Simulation summary

Compound; System; Functional; Bader partial charge on the reacting Zr atom in the transition-state structure [e]; Bader partial charge on the reacting O atom in the transition-state structure [e]
monoclinic ZrO2(-111), hydroxylated (4.5 bridging OH per nm²); "reaction hexyne → C6H10* (in which its C bonds to the surface's O; hexyne = 3-hexyne), 1.33 nm² cell"; r2SCAN+rVV10; 2.63; -1.24